DFT results

We ran r²SCAN on OsNaO₂F₂ (space group P2₁/c) and found that its Os 5d orbital occupancy per atom is 5.3, its Os 5d-band center vs. VBM (occupied states) is -4.73 eV, its O 2p orbital occupancy per atom is 4.8, its O 2p-band center vs. VBM (occupied states) is -4.80 eV, its F 2p orbital occupancy per atom is 5.6 and its F 2p-band center vs. VBM (occupied states) is -5.11 eV. We ran r2SCAN+rVV10 on the indium tin telluride InSnTe₃ (space group C2/m) and found that its Te 5s orbital occupancy per atom is 1.8, its tellurium 5s band centre (filled states only, Fermi level at zero) is -10.88 eV, its Te 5p orbital occupancy per atom is 4.3 and its tellurium 5p band centre (filled states only, Fermi level at zero) is -2.32 eV. When Rb2PBr5 (space group I4mm) is calculated with r2SCAN+rVV10, the Rb 4p orbital occupancy per atom is 6.0, the Rb 4p-band center vs. VBM (occupied states) is -9.86 eV, the P 3p orbital occupancy per atom is 2.6, the Br 4p orbital occupancy per atom is 5.4 and the Br 4p-band center vs. VBM (occupied states) is -1.96 eV. When the cesium indium phosphide Cs₂InP (space group Amm2) is calculated with r2SCAN+rVV10, the Cs 5p orbital occupancy per atom is 5.9, the Cs 5p-band center vs. VBM (occupied states) is -10.03 eV, the In 5s orbital occupancy per atom is 1.5, the In 5s-band center vs. VBM (occupied states) is -4.58 eV, the In 5p orbital occupancy per atom is 1.9 and the P 3p orbital occupancy per atom is 4.2. When the rubidium cerium oxide Rb₄CeO₄ (space group P-1) is calculated with r²SCAN, the O 2p orbital occupancy per atom is 5.0 and the O 2p-band center vs. VBM (occupied states) is -1.12 eV. When Li₆Be₃B₄O₁₂ (space group P-1) is calculated with r²SCAN, the B 2p orbital occupancy per atom is 1.1, the B 2p-band center vs. VBM (occupied states) is -4.33 eV, the O 2p orbital occupancy per atom is 5.1 and the O 2p-band center vs. VBM (occupied states) is -2.60 eV. When intermetallic YbAuSn (space group Imm2) is calculated with r²SCAN, the Sn 5s orbital occupancy per atom is 1.3, the tin 5s band centre (filled states only, Fermi level at zero) is -7.86 eV, the Sn 5p orbital occupancy per atom is 2.9 and the tin 5p band centre (filled states only, Fermi level at zero) is -2.90 eV. When intermetallic Mg₂Zn₂Ga₇ (space group C2/m) is calculated with r²SCAN, the Zn 3d orbital occupancy per atom is 10, the zinc 3d band centre (filled states only, Fermi level at zero) is -7.87 eV, the Ga 4s orbital occupancy per atom is 1.2, the gallium 4s band centre (filled states only, Fermi level at zero) is -5.98 eV, the Ga 4p orbital occupancy per atom is 2.3 and the gallium 4p band centre (filled states only, Fermi level at zero) is -3.76 eV. We ran r²SCAN on intermetallic Mg₃Ag₂Zn₂Ga₄ (space group P-3m1) and found that its Ag 4d orbital occupancy per atom is 9.8, its silver 4d band centre (filled states only, Fermi level at zero) is -5.51 eV, its Zn 3d orbital occupancy per atom is 9.9, its zinc 3d band centre (filled states only, Fermi level at zero) is -7.67 eV, its Ga 4s orbital occupancy per atom is 1.5 and its gallium 4s band centre (filled states only, Fermi level at zero) is -6.19 eV. We ran r2SCAN+rVV10 on C₂₅H₃₀Ag₂B₂F₈N₁₀O₂ (space group P1) and found that its F 2p orbital occupancy per atom is 5.6 and its F 2p-band center vs. VBM (occupied states) is -5.06 eV. When intermetallic Ni₃InGa₂ (space group P6/mmm) is calculated with r²SCAN, the Ga 4s orbital occupancy per atom is 1.2, the gallium 4s band centre (filled states only, Fermi level at zero) is -6.66 eV, the Ga 4p orbital occupancy per atom is 2.3 and the gallium 4p band centre (filled states only, Fermi level at zero) is -3.69 eV. We ran r²SCAN on Sc₈CTe₄Se₃ (space group R-3m) and found that its Sc 3d orbital occupancy per atom is 1.9, its scandium 3d band centre (filled states only, Fermi level at zero) is -2.91 eV, its C 2p orbital occupancy per atom is 3.5, its carbon 2p band centre (filled states only, Fermi level at zero) is -2.99 eV, its Te 5s orbital occupancy per atom is 1.7 and its tellurium 5s band centre (filled states only, Fermi level at zero) is -12.29 eV. We ran r²SCAN on the thorium iridium boride ThIr₃B₂ (space group P6/mmm) and found that its B 2p orbital occupancy per atom is 2.5 and its boron 2p band centre (filled states only, Fermi level at zero) is -4.88 eV. When RhAcSiN (space group P4/nmm) is calculated with r²SCAN, the Ac 6d orbital occupancy per atom is 1.6, the actinium 6d band centre (filled states only, Fermi level at zero) is -3.33 eV, the Ac 5f orbital occupancy per atom is 0.4, the actinium 5f band centre (filled states only, Fermi level at zero) is -3.59 eV, the Rh 4d orbital occupancy per atom is 8.3 and the rhodium 4d band centre (filled states only, Fermi level at zero) is -3.30 eV. We ran r²SCAN on intermetallic NbPtAu (space group Cmcm) and found that its Nb 4d orbital occupancy per atom is 4.2, its niobium 4d band centre (filled states only, Fermi level at zero) is -2.62 eV, its Pt 5d orbital occupancy per atom is 8.9, its platinum 5d band centre (filled states only, Fermi level at zero) is -3.90 eV, its Au 5d orbital occupancy per atom is 9.7 and its gold 5d band centre (filled states only, Fermi level at zero) is -4.70 eV. When the strontium ruthenium oxide Sr₂Ru₃O₈ (space group C2/m) is calculated with r²SCAN, the Ru 4d orbital occupancy per atom is 5.9, the Ru 4d-band center vs. VBM (occupied states) is -3.53 eV, the O 2p orbital occupancy per atom is 5.0 and the O 2p-band center vs. VBM (occupied states) is -4.32 eV. We ran r2SCAN+rVV10 on C₄H₁₀N₂O₂ (space group Pnma) and found that its N 2p orbital occupancy per atom is 4.1 and its N 2p-band center vs. VBM (occupied states) is -4.95 eV. We ran r²SCAN on the tantalum niobium boride TaNbB₃ (space group Cmcm) and found that its Ta 5d orbital occupancy per atom is 4.0, its tantalum 5d band centre (filled states only, Fermi level at zero) is -3.71 eV, its Nb 4d orbital occupancy per atom is 4.1, its niobium 4d band centre (filled states only, Fermi level at zero) is -4.47 eV, its B 2p orbital occupancy per atom is 2.5 and its boron 2p band centre (filled states only, Fermi level at zero) is -5.74 eV. We ran r²SCAN on intermetallic BaCa₂Zn₃ (space group P4/mmm) and found that its Ba 5p orbital occupancy per atom is 6.0, its barium 5p band centre (filled states only, Fermi level at zero) is -14.09 eV, its Zn 3d orbital occupancy per atom is 10 and its zinc 3d band centre (filled states only, Fermi level at zero) is -7.18 eV. When the cerium manganese plutonium oxide CeMnPuO₆ (space group P4₂nm) is calculated with r2SCAN+U, the Ce 5d orbital occupancy per atom is 1.4, the Ce 5d-band center vs. VBM (occupied states) is -3.80 eV, the Ce 4f orbital occupancy per atom is 0.9, the Ce 4f-band center vs. VBM (occupied states) is -2.18 eV, the Mn 3d orbital occupancy per atom is 4.9 and the Mn 3d-band center vs. VBM (occupied states) is -3.91 eV. We ran r²SCAN on MgPd15Bi4 (space group P4/mmm) and found that its Pd 4d orbital occupancy per atom is 9.4, its palladium 4d band centre (filled states only, Fermi level at zero) is -2.87 eV, its Bi 6s orbital occupancy per atom is 1.7, its bismuth 6s band centre (filled states only, Fermi level at zero) is -11.50 eV, its Bi 6p orbital occupancy per atom is 2.9 and its bismuth 6p band centre (filled states only, Fermi level at zero) is -4.78 eV. We ran r2SCAN+rVV10 on the cesium lithium bromide Cs₃Li₂Br₅ (space group Imm2) and found that its Cs 5p orbital occupancy per atom is 6.0, its Cs 5p-band center vs. VBM (occupied states) is -6.81 eV, its Br 4p orbital occupancy per atom is 5.8 and its Br 4p-band center vs. VBM (occupied states) is -0.95 eV. When BaCu3Zn9 (space group C2/m) is calculated with r²SCAN, the Ba 5p orbital occupancy per atom is 6.0, the barium 5p band centre (filled states only, Fermi level at zero) is -13.13 eV, the Cu 3d orbital occupancy per atom is 9.8, the copper 3d band centre (filled states only, Fermi level at zero) is -3.22 eV, the Zn 3d orbital occupancy per atom is 10 and the zinc 3d band centre (filled states only, Fermi level at zero) is -7.57 eV. We ran r2SCAN+rVV10 on AlCsP₂SeS₆ (space group C2) and found that its Cs 5p orbital occupancy per atom is 6.0, its Cs 5p-band center vs. VBM (occupied states) is -7.26 eV, its Al 3p orbital occupancy per atom is 1.7, its P 3p orbital occupancy per atom is 2.8, its Se 4p orbital occupancy per atom is 4.3 and its Se 4p-band center vs. VBM (occupied states) is -2.39 eV. We ran r2SCAN+rVV10 on C10H12F2O2S (space group P21) and found that its C 2p orbital occupancy per atom is 2.8, its C 2p-band center vs. VBM (occupied states) is -4.86 eV, its H 1s orbital occupancy per atom is 0.7, its H 1s-band center vs. VBM (occupied states) is -5.43 eV, its O 2p orbital occupancy per atom is 4.8 and its O 2p-band center vs. VBM (occupied states) is -3.28 eV. We ran r²SCAN on intermetallic Zr₆Fe₂Cu (space group Immm) and found that its Zr 4d orbital occupancy per atom is 3.1, its zirconium 4d band centre (filled states only, Fermi level at zero) is -1.84 eV, its Fe 3d orbital occupancy per atom is 6.9, its iron 3d band centre (filled states only, Fermi level at zero) is -1.97 eV, its Cu 3d orbital occupancy per atom is 9.6 and its copper 3d band centre (filled states only, Fermi level at zero) is -3.27 eV. We ran r²SCAN on the lanthanum zinc germanide La₃Zn₂Ge₂ (space group Immm) and found that its La 5d orbital occupancy per atom is 2.2, its lanthanum 5d band centre (filled states only, Fermi level at zero) is -1.79 eV, its La 4f orbital occupancy per atom is 0.1, its lanthanum 4f band centre (filled states only, Fermi level at zero) is -1.41 eV, its Zn 3d orbital occupancy per atom is 9.9 and its zinc 3d band centre (filled states only, Fermi level at zero) is -7.40 eV. When intermetallic Ca₅Au₂Ga (space group I4/mcm) is calculated with r²SCAN, the Au 5d orbital occupancy per atom is 9.8, the gold 5d band centre (filled states only, Fermi level at zero) is -4.98 eV, the Ga 4s orbital occupancy per atom is 1.7, the gallium 4s band centre (filled states only, Fermi level at zero) is -5.77 eV, the Ga 4p orbital occupancy per atom is 3.6 and the gallium 4p band centre (filled states only, Fermi level at zero) is -1.16 eV. When C₈H₁₀Br₂N₆Zn (space group P-1) is calculated with r2SCAN+rVV10, the H 1s orbital occupancy per atom is 0.6, the H 1s-band center vs. VBM (occupied states) is -6.68 eV, the Br 4p orbital occupancy per atom is 5.7 and the Br 4p-band center vs. VBM (occupied states) is -1.12 eV. We ran r²SCAN on intermetallic Zr₉Pd₁₁ (space group I4/m) and found that its Zr 4d orbital occupancy per atom is 2.9, its zirconium 4d band centre (filled states only, Fermi level at zero) is -2.57 eV, its Pd 4d orbital occupancy per atom is 9.2 and its palladium 4d band centre (filled states only, Fermi level at zero) is -3.86 eV. We ran r2SCAN+rVV10 on GaAlBi2 (space group R3m) and found that its Bi 6p orbital occupancy per atom is 3.4 and its bismuth 6p band centre (filled states only, Fermi level at zero) is -2.81 eV. When intermetallic YMgBi₂ (space group P4/nmm) is calculated with r2SCAN+rVV10, the Y 4d orbital occupancy per atom is 2.2, the yttrium 4d band centre (filled states only, Fermi level at zero) is -2.60 eV, the Bi 6s orbital occupancy per atom is 1.7, the bismuth 6s band centre (filled states only, Fermi level at zero) is -11.49 eV, the Bi 6p orbital occupancy per atom is 3.8 and the bismuth 6p band centre (filled states only, Fermi level at zero) is -3.21 eV.